{"compound": "HfCdF₆", "space_group": "Fm3̄m", "method": "mTASK", "onset of strong absorption (10 per μm) [eV]": 9.797, "reflectance at 589 nm [%]": 1.811, "refractive index at 589 nm": 1.311, "extinction coefficient at 589 nm": 0.000, "refractive index at 193 nm": 1.372, "extinction coefficient at 193 nm": 0.000}
{"compound": "Ru₇Ir", "space_group": "Fm3̄m", "method": "GFN1-xTB (tight binding)", "volume [Å³/atom]": 14}
{"compound": "InAuO₂", "space_group": "R3̄m", "method": "r²SCAN", "lowest optical phonon at the zone centre (negative if imaginary) [cm⁻¹]": 96.54}
{"compound": "MnNi₃Fe₄", "space_group": "Pmmm", "method": "PBEsol+DMFT", "largest lasting moment of a d shell in the paramagnet [μB]": 1.933, "largest instantaneous moment of a d shell [μB]": 2.567}
{"compound": "Nb2CoIrPt8", "space_group": "P-4m2", "method": "GGA-PBEsol", "remark": "doubtful", "spin polarisation near the Fermi level [%]": -29.10}
{"compound": "Sc₂CdO₄", "space_group": "Fd3̄m", "system": "at 4 GPa", "method": "HSE06+BSE", "refractive index at 589 nm with excitons": 2.079}
{"compound": "Sr₂TeSe₂", "space_group": "I4/mmm", "method": "LDA", "onset of strong absorption (10 per μm) [eV]": 1.940, "reflectance at 589 nm [%]": 32.82, "refractive index at 589 nm": 3.576, "extinction coefficient at 589 nm": 0.595, "refractive index at 193 nm": 1.559, "extinction coefficient at 193 nm": 1.790}
{"compound": "SnTa₄C₂Se", "space_group": "P6̄m2", "system": "+3% uniaxial strain along [1-100]", "method": "r²SCAN", "mean transverse strain [%]": -0.805}
{"compound": "Bi₆OsO₁₂", "space_group": "R3̄", "method": "r²SCAN+D3(BJ)", "formation energy [eV/atom]": -1.3}
{"compound": "AgSc₃CdMg", "space_group": "I4/mmm", "method": "r²SCAN", "volume [Å³/atom]": 21}
{"compound": "Ti3Si4C7", "space_group": "R3m", "system": "+1.6% biaxial strain in the (0001) plane", "method": "GGA-PBEsol", "remark": "doubtful", "hole mass (harmonic mean over directions) [m_e]": 0.778}
{"compound": "Cu₂PdSi", "space_group": "I4̄m2", "method": "PET-OMat-S (machine-learned potential)", "formation energy [eV/atom]": -0.2}